DFT results

Task: estimate the r2SCAN result for dolomite calcium magnesium carbonate (space group #148).
Answer: net spin moment 0.00 μB/atom

Task: estimate the r2SCAN result for Zr8NbPb3C6 (space group P63/mcm).
Answer: net spin moment 0.00 μB/atom

Q: What does r2SCAN give for Mo2N3Ni (space group #194)?
A: The net spin moment is 0.00 μB/atom.

Task: estimate the r²SCAN+U result for CaAgCoF6 (space group Pc) (remark: the magnetic order is undecided).
Answer: net spin moment 0.00 μB/atom